Computed values

crystal	symmetry	theory	remark	formation energy per atom [eV per atom]
Cd2Pb4Se3S3	P1	rMS-RPBEl	doubtful: it includes the strain energy of another functional's geometry	-0.4